Calculated properties

PET-OMat-S (machine-learned potential) run on orthorhombic Cd5S4Te2Zn in Pmm2 finished: elastic-constant Debye temperature T_D = 206.3 K
r²SCAN run on monoclinic Ba3O8Sr3Zr in C2/m finished: elastic-constant Debye temperature T_D = 376.2 K
PET-MAD-S 1.6 (machine-learned potential) run on Ta6C5 in C2/m finished: elastic-constant Debye temperature T_D = 415.5 K
GGA-PBEsol run on orthorhombic Hf2IrSi2 in Immm finished: elastic-constant Debye temperature T_D = 386.6 K
GGA-PBEsol run on orthorhombic PtV11 in Immm finished: elastic-constant Debye temperature T_D = 399.5 K
GGA-PBEsol run on tetragonal MgSSe2Zn2 in I-4m2 finished: elastic-constant Debye temperature T_D = 275.7 K
PET-MAD-S 1.6 (machine-learned potential) run on In3PAs2 in Imm2 finished: elastic-constant Debye temperature T_D = 243.0 K
GGA-PBEsol run on monoclinic Ag2GeSr2 in C2/c finished: elastic-constant Debye temperature T_D = 202.8 K